DFT results

Crystal  Symmetry  System  Theory  Remark  Mean electron effective mass [electron masses]
orthorhombic PbSnS2  No. 38  +2% biaxial strain parallel to (001)  r2SCAN  doubtful: the k-points may have missed a band edge, or a crossing of bands  0.22
HfSiO4  I41/amd  -  r2SCAN  doubtful: the k-points may have missed a band edge, or a crossing of bands  4.78
CO2  Pa-3  at 1.5 GPa  LDA  -  0.75
monoclinic BaZrPbO5  No. 15  biaxially strained by +1% in the (100) plane, cell otherwise fixed  PBEsol  -  0.36
CuHfNS  R-3m  -  r2SCAN  -  0.81
monoclinic GaNbO4  No. 12  -  PBEsol  -  1.73
SO3  P21/c  +4.5% shear strain between [001] and [010]  r²SCAN+D3(BJ)  -  0.79
hexagonal SrHOF  No. 186  +1.5% [1-100]/[11-20] shear strain  MVS  -  0.52
tetragonal CdZnGeSe4  No. 82  -4.5% biaxial strain parallel to (001)  PBEsol  -  0.11
triclinic ordered Tl2Si0.5Ge0.5S5  No. 1  -  r2SCAN  -  0.26
monoclinic Sn2H2Cl4  No. 14  -  LAK  doubtful  1.47
trigonal BeCd2Se2Te  No. 156  fixed BeZn2Se2Te cell  LDA  -  0.12